DFT results

[DFT-PBEsol] SrAl12 (space group C2/m), point defect Ge_Al (site 3 of 3), site fraction 1/24: substitution energy = 0.06 eV
[DFT-r2SCAN] Sc2Pd2Sn (space group P4/mbm): lattice constant a = 7.557 Å, lattice constant c = 3.314 Å, density = 7.397 g/cm³, mean distance to the nearest neighbour = 2.774 Å, shortest distance between two atoms = 2.726 Å
[SOGGA] Pb3CdTe4 (space group R-3m), neutral point defect Cd_Te (next to 3 Cd and 3 Pb), pure-element reservoirs, 32-atom supercell (remark: doubtful: it includes the strain energy of another functional's geometry): formation energy = 1.84 eV
[r2SCAN+SOC] CaScPt2Ga2 (space group P-3m1), (11-20) face, 8.7 Å thick (remark: doubtful: it includes the strain energy of another functional's geometry): surface energy = 1.43 J/m2
[HISS] Mg3Au2In (space group Pmc21), point defect Sn_In, site fraction 1/4: density of states within about 0.4 eV of the Fermi level = 0.225 states/eV per atom
[HISS] MgV4S8 (space group F-43m), (001) face, 4.9 Å thick (remark: doubtful: the cells may be in different spin or electronic states, so their differences needn't come from the stated change): largest spin moment on one atom = 1.631 μB
[DFT-r2SCAN] Mn2CoSb (space group F-43m) (remark: doubtful: the run may have ended in a false, metastable or unconverged electronic or spin state): density of states within about 0.4 eV of the Fermi level = 1.030 states/eV per atom, spin polarisation near the Fermi level = -60.21 %, largest spin moment on one atom = 3.464 μB
[HSE06+D3] InGaSeTe (space group P3m1), 2D form, 2-layer-thick film: calculated band gap = 0.94 eV
[SevenNet-l3i5 (machine-learned potential)] Pd8Sn (space group I4/mmm): shear modulus (Hill average) = 42.35 GPa, Young's modulus (Hill average) = 116.6 GPa, elastic constant C11 = 232.0 GPa, elastic constant C12 = 101.0 GPa, elastic constant C13 = 140.3 GPa, elastic constant C33 = 186.9 GPa
[DFT-r2SCAN] Y2Pd6P3 (space group P31m), neutral point defect Y_Pd (3-fold site), pure-element reservoirs, 33-atom supercell: formation energy = 0.09 eV
[r2SCAN+D3(BJ)] MgHg2Te3 (space group Cc), (010) face, 20.6 Å thick: calculated band gap = 1.03 eV
[DFT-HSE06] TiTaMoRh (space group F-43m), point defect Fe_Mo, site fraction 1/8 (remark: doubtful: it includes the strain energy of another functional's geometry): substitution energy = 0.97 eV
[DFT-HSE06] CaMgLa4S6 (space group P2/m) (remark: doubtful: it includes the strain energy of another functional's geometry): formation energy = -2.15 eV/atom
[PET-OMAD-S (machine-learned potential)] BaCaCdAsBi (space group Cmc21) (remark: without LO-TO splitting): highest zone-center phonon frequency = 213 cm-1
[DFT (LDA)] Mn2Ga2S5 (space group P-3m1), neutral point defect H_i, 36-site supercell (remark: not the ground state; doubtful: the moment doesn't fit the electron count, so bands are partly filled on this k-mesh): net spin moment of the cell = 38.25 μB, largest spin moment on one atom = 4.609 μB
[DFT (LDA)] Al2GeSe (space group I-42d), (110) face, 6.1 Å thick (remark: doubtful): work function = 5.12 eV